Simulation summary

At the r2SCAN level, LaRuScSi₂ (I-4m2) shows a states at the Fermi level per eV per atom of its element (La 5d) of 0.63, a states at the Fermi level per eV per atom of its element (La 4f) of 0.060, a states at the Fermi level per eV per atom of its element (Sc 3d) of 0.36, a states at the Fermi level per eV per atom of its element (Ru 4d) of 0.83 and a states at the Fermi level per eV per atom of its element (Si 3p) of 0.25. At the r2SCAN level, B₂Mg₂Rh₅Ti (P4/mbm) shows an absorption of a small sphere in water (400 to 700 nm) of 12 μm²/μm³ and an absorption of a small sphere in water (700 to 1350 nm) of 6.5 μm²/μm³. According to HSE06, ordered HgTe₀.₅Se₀.₅ (I-42d) has a computed band gap with spin-orbit coupling of 0.00 eV. According to r2SCAN, 1212-type CaCu₂O₇Sr₂Tl has an absorption of a small sphere in water (400 to 700 nm) of 14 μm²/μm³ and an absorption of a small sphere in water (700 to 1350 nm) of 17 μm²/μm³. At the r2SCAN level, Ba₃In₂Sn₂ (Immm) shows a reflectance (450 nm) of 45 %, a reflectance (550 nm) of 47 %, a reflectance (633 nm) of 44 % and a reflectance (650 nm) of 43 %. According to r2SCAN, La2Rh3As (R-3m) has a unscreened plasma energy of free electrons of 4.23 eV, a least unscreened plasma energy over polarisations of 3.52 eV, a lowest plasmon of 12.18 eV, a plasmonic quality −ε1/ε2 at 633 nm of 0.11, a sunlight absorbed by an opaque piece of 42 % and a daylight through a 10 nm film of 25 %. At the r2SCAN level, VPd12Al3 (P4/mmm) shows an electrons per atom (filled shells, V 3d) of 3.6, a band centre from the Fermi level (filled shells, V 3d) of -2.10 eV, an electrons per atom (filled shells, Pd 4d) of 9.3, a band centre from the Fermi level (filled shells, Pd 4d) of -2.94 eV, an electrons per atom (filled shells, Al 3p) of 1.9 and a band centre from the Fermi level (filled shells, Al 3p) of -3.93 eV. According to r2SCAN, AlAuLiY (F-43m) has a volume of 18 Å³/atom. According to r2SCAN, Hf₄Ir₅Mg (P4/mmm) has a field gradient Vzz (Mg) of -0.04 ×10²¹ V/m². At the r2SCAN level, Al₉Fe₃La (C2/m) shows a site moments (La) of -0.06 μB. According to r2SCAN+rVV10, BaSe3 (Pc) has an elastic constant (C11) of 33.4 GPa, an elastic constant (C12) of 23.7 GPa, an elastic constant (C13) of 21.5 GPa, an elastic constant (C22) of 35.3 GPa, an elastic constant (C23) of 23.5 GPa and an elastic constant (C33) of 51.3 GPa. According to r2SCAN, Ce₂LaS₄Y (P2/m) has a mean Bader basin volume (La) of 21.9 Å³, a mean Bader basin volume (Ce) of 21.8 Å³, a mean Bader basin volume (Y) of 15.8 Å³ and a mean Bader basin volume (S) of 27.4 Å³. At the r2SCAN level, Hf3Tc2In (P4/mmm) shows an electrons per atom (filled shells, In 5p) of 2.4 and a band centre from the Fermi level (filled shells, In 5p) of -2.95 eV. At the r2SCAN level, Ba2Ag2CuMgF14 (C2/c) shows a computed band gap of 0.2 eV. At the r2SCAN+rVV10 level, BaNiSe₃Y (Cmcm) shows a field gradient Vzz (Ni) of 12.7 ×10²¹ V/m², a field gradient's asymmetry (Ni) of 0.20, a quadrupole coupling size (Ni) of 49.9 MHz and a highest NQR line (Ni) of 25.1 MHz. According to r2SCAN, OPtSc₂Zr (P4/mmm) has a mean Bader charge (Sc) of 1.52 e, a mean Bader charge (Zr) of 1.49 e, a mean Bader charge (Pt) of -2.97 e and a mean Bader charge (O) of -1.57 e.